Computed values

Q: What does MACE-MPA-0 (machine-learned potential) give for the lead cadmium tin telluride Pb₃CdSn₂Te₆ (space group No. 38)?
A: The lowest zone-centre optic mode frequency (negative when imaginary) is -37.90 cm^-1.

Q: What does HSE give for Ba₂MgN₆C₆O₆ (space group No. 148)?
A: The lowest zone-centre optic mode frequency (negative when imaginary) is 79.94 cm^-1.

Task: estimate the r²SCAN result for LaMo5 (space group P4/mmm).
Answer: lowest zone-centre optic mode frequency (negative when imaginary) 61.22 cm^-1

Task: estimate the GGA-PBEsol result for Cu3Au-type Pt₃Sn (under biaxial strain of -0.5% in the (111) plane).
Answer: lowest zone-centre optic mode frequency (negative when imaginary) 89.56 cm^-1

Task: estimate the PET-MAD-S 1.6 (machine-learned potential) result for NbAs (space group I41md).
Answer: lowest zone-centre optic mode frequency (negative when imaginary) 147.5 cm^-1

Q: What does HSE give for intermetallic BaNiSn₃ (space group No. 107) (under biaxial strain of +2% in the (001) plane)?
A: The lowest zone-centre optic mode frequency (negative when imaginary) is 74.42 cm^-1.

Task: estimate the MACE-MPA-0 (machine-learned potential) result for the lead platinum oxide PbPtO₄ (space group No. 10).
Answer: lowest zone-centre optic mode frequency (negative when imaginary) 105.4 cm^-1

Q: What does PET-OMat-S (machine-learned potential) give for W3B2 (space group P4/mbm)?
A: The lowest zone-centre optic mode frequency (negative when imaginary) is 102.7 cm^-1.

Q: What does r²SCAN give for MgSc2ZrN4 (space group I-42m)?
A: The lowest zone-centre optic mode frequency (negative when imaginary) is 225.2 cm^-1, the average ε∞ is 5.926, the zero-frequency electronic refractive index (directional average) is 2.434 and the refractive index difference ne − no is 0.053.

Task: estimate the PET-OMat-S+D3(BJ) (machine-learned potential) result for the yttrium vanadium sulfide YVS₄ (space group No. 2) (external pressure of 3 GPa).
Answer: lowest zone-centre optic mode frequency (negative when imaginary) 84.79 cm^-1

Task: estimate the r²SCAN result for intermetallic Ba₆SrCa₂Zn₃ (space group No. 35) (under biaxial strain of +1.5% in the (001) plane).
Answer: lowest zone-centre optic mode frequency (negative when imaginary) 27.40 cm^-1

Task: estimate the GGA-PBEsol result for the indium gallium aluminum nitride InGaAl₂N₄ (space group No. 111) (external pressure of 5 GPa).
Answer: lowest zone-centre optic mode frequency (negative when imaginary) 152.2 cm^-1, lattice thermal conductivity (κxx + κyy + κzz)/3 at 300 K 95.81 W/(m K), lattice thermal conductivity perpendicular to the c axis at 300 K 103.9 W/(m K), κL along the c axis at 300 K 79.64 W/(m K) and lattice thermal conductivity (κxx + κyy + κzz)/3 at 300 K with one isotope per element 98.23 W/(m K)

Q: What does MACE-MPA-0 (machine-learned potential) give for the cobalt carbide Co₂C (space group No. 58) (uniaxially strained by -1.2% along [100])?
A: The lowest zone-centre optic mode frequency (negative when imaginary) is 92.13 cm^-1.

Task: estimate the r²SCAN result for intermetallic TiCrRu₅Ir (space group No. 38) (external pressure of 8 GPa).
Answer: lowest zone-centre optic mode frequency (negative when imaginary) 108.1 cm^-1

Q: What does r²SCAN give for Sc₃PTe₂ (space group No. 139) (lattice parameters set to In₃PTe₂ values) (remark: doubtful: it relaxed to a cell whose proportions differ from the given one's by over 8%)?
A: The lowest zone-centre optic mode frequency (negative when imaginary) is 45.29 cm^-1.

Q: What does SevenNet-l3i5+D3(BJ) (machine-learned potential) give for BaPtAs₂O₈ (space group No. 12)?
A: The lowest zone-centre optic mode frequency (negative when imaginary) is 56.22 cm^-1.